Simulation summary

When the (010) surface plane of WCrGe2Si2 (Amm2) (4.6 Å film) is calculated with MACE-MPA-0 (machine-learned potential), the surface energy per unit area is 1.30 J m⁻².
When Ga4TeSeS2 (Cm) is calculated with MS2 (remark: doubtful), the me* is 0.41 m0.
We ran PBEsol on the (11-20) surface plane of Sn2SbBr (P-6m2) (4.3 Å film) and found that its surface energy per unit area is 0.31 J m⁻².
We ran r2SCAN on Ca substituting for Y in L12 YAl3 (Pm-3m) (12.5% Ca) and found that its N(E) within ~0.4 eV of EF is 0.286 states/eV per atom.
When the (100) surface plane of TiWO5 (Pmn2_1) (9.5 Å film) is calculated with revPBE, the electron affinity is 5.16 eV.
When CsRbKScH6 (F-43m) is calculated with MACE-MPA-0 (machine-learned potential), the arithmetic mean of the Voigt and Reuss shear moduli is 12.16 GPa, the VRH Young's modulus is 29.63 GPa and the max. Γ phonon freq. (computed cell) is 1291 cm^-1.
When GaAlN2 (P3m1) is calculated with r2SCAN (remark: doubtful: it includes the strain energy of another functional's geometry), the formation enthalpy is -1.10 eV per atom.
When a neutral H interstitial in KReO4 (C2/c) (24-atom cell) is calculated with PBE0@PBE, the calculated largest eigenvalue gap in the neighborhood of the Fermi level is 3.100 eV, the calculated E_gap (HOMO-LUMO) is 2.819 eV, the total spin magnetic moment of the cell is 1 Bohr magnetons and the maximum site-projected spin moment is 0.578 Bohr magnetons.
When the neutral Pd self-interstitial (Pd_i) in ZrTiPd2Si4 (Pm) (32-atom cell) is calculated with PBEsol (remark: doubtful: the cell, or its vacuum, may be too small for this result), the largest host-atom relaxation distance is 1.714 angstrom.
When Cl incorporated on the I sublattice (Cl_I) in Hg2AsI (R3m) (1 in 7) is calculated with PET-MAD-S 1.6 (machine-learned potential), the ΔE_sub is -0.24 eV.
When the (0001) surface of α-quartz SiO2 (P3221) (9.1 Å film) is calculated with PBEsol, the ionisation energy is 8.40 eV. In the lab, SiO2 (amorphous) shows an ionisation energy of 9.4 eV.
When an ultrathin sheet of NbO2 (P6_3/mmc) (3 layers) is calculated with PBE+D3(BJ), the cleavage energy is 0.50 J m⁻².